First-principles data

formula & system & method & remark & shortest Zr-Ni distance from the solute [Å] & shortest Zr-Al distance from the solute [Å] & Voronoi volume of the Zr solute [Å³] \\
\hline
Zr_Ni at the Σ5 (210)[001] STGB of CsCl-type NiAl & most stable site, one solute atom per 0.73 nm² & r2SCAN & a lower, rearranged form isn't counted & 2.47 & 2.67 & 14.5 \\